DFT results

Task: estimate the RPBE-D3//r²SCAN+rVV10 result for Si2H6 on an unpassivated rutile SnO2(110) surface (coverage 0.78 per nm², reacted: split into 2 × SiH3 (on O), 1 Si-Si bond opened) (remark: not checked against measurements; electrons probably enter the slab's conduction band, so it's sensitive to the cell and method; depends on the slab's thickness; other products may be lower).
Answer: adsorption energy with surface reaction, referenced to the gas-phase molecule (exothermic negative) -3.67 eV

Q: What does HSE06-D3//r²SCAN+rVV10 give for ClF3 adsorbed on hydroxylated m-ZrO2(-111), 4.5 bridging OH nm⁻² (coverage 0.75 per nm², reacted: split into FCl (on O) and 2 × F (on Zr), 2 Cl-F bonds opened) (remark: not checked against measurements; other products may be lower)?
A: The adsorption energy with surface reaction, referenced to the gas-phase molecule (exothermic negative) is -2.96 eV.

Task: estimate the r²SCAN+rVV10 result for the F2 adsorption complex on clean W(110) (coverage 0.88 per nm², reacted: split into 2 × F (on W), 1 F-F bond opened) (remark: this method missed its lab check).
Answer: adsorption energy with surface reaction, referenced to the gas-phase molecule (exothermic negative) -8.39 eV

Q: What does rev-vdW-DF2//r²SCAN+rVV10 give for SF4 adsorbed on bare anatase TiO2(101) (coverage 0.86 per nm², reacted: split into SF3 (on O) and F (on Ti), 1 S-F bond opened) (remark: not checked against measurements)?
A: The adsorption energy with surface reaction, referenced to the gas-phase molecule (exothermic negative) is -0.92 eV.